the reaction Mo(OH)* → MoO* + H* on Si-terminated Mo5Si3(110) was studied in RPBE//rev-vdW-DF2 (remark: this method puts whole depositions too far uphill), where its ΔEr (each adsorbed species calculated separately) equals -0.22 eV. the reaction C2H5* + O* → CH3CH* + OH* on Ir(211) was studied in RPBE//rev-vdW-DF2 (remark: not checked against measurements), where its ΔEr (each adsorbed species calculated separately) equals -0.25 eV. the reaction CH3C(CH3)OH* → CH3C(CH2)OH* + H* on Ni(111) was studied in RPBE//rev-vdW-DF2 (remark: not checked against measurements), where its ΔEr (each adsorbed species calculated separately) equals -0.24 eV. Within r2SCAN+rVV10, the reaction O-H* + Ru(EtCp)2 → O-Ru(EtCp)* + EtCpH (Ru(EtCp)2 = bis(ethylcyclopentadienyl)ruthenium) at a full inhibitor layer of bis(dimethylamino)dimethylsilane (bound by SiMe2(NMe2)2 + H* → SiC4H12N* + C2H7N; 1.8 per nm²), less one molecule per cell, on amorphous Al2O3 with 7.2 OH/nm² (1.11 nm² cell) (remark: not checked against measurements; one patch of a glass that a learned potential made; the slab has a lower form) is found to have a final-state energy with products adsorbed, relative to reactants at infinite separation of 0.43 eV and a reaction energy from the separated reactants to the separated products of 1.48 eV.